Calculated properties

Crystal & Functional & Remark & Hopping rate per path in the easiest direction at 25 °C [s⁻¹] & Hopping rate per path in the easiest direction at 100 °C [s⁻¹] & Hopping rate per path in the easiest direction at 250 °C [s⁻¹] \\
\hline
individual V adatom on monolayer graphene & transition-state theory on r2SCAN+rVV10 & this method missed its lab check on barriers & 2.7e+09 & 9.9e+09 & 4.3e+10 \\